DFT results

| crystal | system | functional | nuclear quadrupole coupling constant (NQCC) of gallium-69 [MHz] | ∫(ρ↑ − ρ↓) dV over the atom's Voronoi cell [electrons] |
|---|---|---|---|---|
| hexagonal GaN | substitutional Mo on the Ga site (Mo_Ga), charge +1, spin 1, about C3v symmetry, nucleus: Ga with 4 N at 1.93 to 1.99 Å, 3.17 Å from the atom with the most spin, mean of 3 alike | DD-PBE0 on HSE06 geometries | 16.3 | 0.011 |
| beta-Ga2O3 | Li–Sn defect pair (Li_Ga–Sn_Ga), charge 0, spin 1/2, on the Ga site with 6 O at a mean 2.00 Å and the Ga site with 6 O at a mean 2.00 Å, about C1 symmetry, nucleus: Ga with 4 O at 1.80 to 1.88 Å, 3.31 Å from the atom with the most spin | r2SCAN on HSE06 geometries | 19.2 | -0.002 |